First-principles data

| Crystal | Symmetry | System | Functional | Remark | Result |
|---|---|---|---|---|---|
| ordered LiTa₀.₅Nb₀.₅O₃ | R3 | electron transport | r²SCAN+SOC | - | 600 K Seebeck coefficient when doped to 1e+18 carriers per cubic centimeter -804 uV/K; 600 K Seebeck coefficient when doped to 1e+19 carriers per cubic centimeter -606 uV/K; 600 K Seebeck coefficient when doped to 1e+20 carriers per cubic centimeter -408 uV/K; 600 K Seebeck coefficient when doped to 1e+21 carriers per cubic centimeter -215 uV/K |
| CdAu2F8 | P4/mcc | - | r2SCAN meta-GGA | - | mean vibrational wavenumber of the Cd sublattice 129 cm^-1; mean vibrational wavenumber of the Au sublattice 147 cm^-1; mean vibrational wavenumber of the F sublattice 315 cm^-1 |
| RuLuCa₂O₆ | P2₁/c | - | HSE06 hybrid DFT | - | electronic contribution to the dielectric constant 4.95; RI 2.22; birefringence Δn 0.038; reflectance in the transparent region below the gap 0.144; electronic polarizability αe 16.9 Å³ per formula unit |
| Hg₂NaO₂I | P6₂22 | - | r2SCAN meta-GGA | - | fixed-lattice dE_CBM/dT at 300 K -0.39 meV/K; ZPR_c at fixed lattice constants -82 meV; conduction band edge shift at 300 K (fixed lattice) -168 meV |
| high-pressure clinoenstatite (MgSiO₃) | - | hole carriers | r²SCAN+SOC | - | 900 K Seebeck coefficient when doped to 1e+18 carriers per cubic centimeter 811 uV/K; 900 K Seebeck coefficient when doped to 1e+19 carriers per cubic centimeter 613 uV/K; 900 K Seebeck coefficient when doped to 1e+20 carriers per cubic centimeter 414 uV/K; 900 K Seebeck coefficient when doped to 1e+21 carriers per cubic centimeter 215 uV/K |
| Nb₂Ba₂TeO₁₀ | Pbca | - | r2SCAN meta-GGA | without LO-TO splitting | highest optical phonon frequency at Γ 881 cm^-1 |
| BiTlPo₂ | R-3m | - | r²SCAN+rVV10 | without LO-TO splitting | highest optical phonon frequency at Γ 98 cm^-1 |
| HoCrO3 | Pnma | at 600 K | r²SCAN+U | - | cubic anharmonic force as a percentage of the harmonic force at classical thermal displacements 19; four-phonon share of heat-carrying phonon scattering in per cent 13; coherences' conductivity κC as a percentage of total lattice thermal conductivity 11 |